Calculated properties

| Compound | Case | Method | Remark | Average high-frequency dielectric constant ε_∞ |
|---|---|---|---|---|
| Pca2₁ ZrO2 with Ga on 3.12% and V on 3.12% of the cation sites | stress-free, Zr30GaVO64 SQS supercell, one configuration | DFT-LDA | not checked against measurements | 5.61 |
| polar o-Hf0.5Zr0.5O2 co-doped with cation-site Sc (6.25%) and anion-site Cl (3.12%) | stress-free, Hf15Zr15Sc2O62Cl2 SQS supercell, one configuration | DFT (PBEsol) | not checked against measurements | 5.37 |
| ZrO2:Y,Cl (P21/c monoclinic) with 6.25% cation-site Y and 3.12% anion-site Cl | stress-free, Zr30Y2O62Cl2 SQS supercell, one configuration | hybrid DFT (HSE06) | not checked against measurements | 4.53 |
| polar orthorhombic (Pca21) Hf0.5Zr0.5O2 with Ba on 3.12% of the cation sites and W on 3.12% of the cation sites | stress-free, one quasi-random Hf15Zr15BaWO64 cell | hybrid DFT (HSE06) | not checked against measurements | 4.57 |
| P42/nmc tetragonal HfO2, Mg on 6.25% of cation sites, compensating O vacancies on 3.12% of O sites | epitaxially strained to the (001) plane of the polar phase at -2% biaxial strain, in its own lowest-energy orientation, single Hf30Mg2O62 SQS | DFT (PBEsol) | not checked against measurements; the tetragonal cell is distorted, and is tetragonal only on average | 5.01 |
| tetragonal P42/nmc ZrO2 with Sn substituting 6.25% of the cations | epitaxially strained to the (111) plane of the polar phase at 0% biaxial strain, in its own lowest-energy orientation, single Zr30Sn2O64 SQS | DFT (PBEsol) | not checked against measurements | 5.55 |
| Pca2₁ HfO2 with Sr on 3.12% and Mo on 3.12% of the cation sites | stress-free, Hf30SrMoO64 SQS supercell, one configuration | DFT (PBEsol) | not checked against measurements | 5.27 |
| Pca2₁ Hf0.5Zr0.5O2 with La on 9.38% and V on 9.38% of the cation sites | stress-free, Hf13Zr13La3V3O64 SQS supercell, one configuration | DFT (PBEsol) | not checked against measurements; the polar phase is strongly distorted | 5.51 |
| Pca2₁ HfO2 with La on 3.12% and P on 3.12% of the cation sites | stress-free, Hf30LaPO64 SQS supercell, one configuration | hybrid DFT (HSE06) | not checked against measurements | 4.35 |
| P42/nmc-phase Hf0.5Zr0.5O2 whose cation sites are 3.12% Y and whose anion sites are 1.56% F | stress-free, Zr16Hf15YO63F SQS supercell, one configuration | DFT (r2SCAN) | not checked against measurements | 4.85 |
| polar orthorhombic (Pca21) Hf0.5Zr0.5O2 with Se on 6.25% of the anion sites | stress-free, one quasi-random Hf16Zr16O60Se4 cell | DFT (r2SCAN) | not checked against measurements | 5.49 |
| Zn/W co-doped tetragonal ZrO2 (P42/nmc) with 6.25% Zn and 6.25% W on the cation sites | stress-free, Zr28Zn2W2O64 SQS supercell, one configuration | r2SCAN+rVV10 | not checked against measurements; the tetragonal cell is distorted, and is tetragonal only on average | 5.12 |
| tetragonal (P42/nmc) ZrO2 with Y on 6.25% of the cation sites and Mo on 3.12% of the cation sites | stress-free, one quasi-random Zr29Y2MoO64 cell | hybrid DFT (HSE06) | not checked against measurements | 4.71 |
| polar orthorhombic (Pca2_1) HfO2, La on 3.12% of cation sites, Y on 3.12% of cation sites, compensating O vacancies on 1.56% of O sites | stress-free, Hf30LaYO63 SQS supercell, one configuration | DFT-LDA | not checked against measurements | 5.12 |
| polar o-ZrO2 co-doped with cation-site La (6.25%) and anion-site Cl (3.12%) | stress-free, Zr30La2O62Cl2 SQS supercell, one configuration | DFT (r2SCAN) | not checked against measurements | 5.05 |
| (Zn, Mo) co-doped monoclinic ZrO2 (P21/c) with 6.25% Zn and 6.25% Mo on the cation sites | stress-free, Zr28Zn2Mo2O64 SQS supercell, one configuration | r2SCAN+rVV10 | not checked against measurements | 5.13 |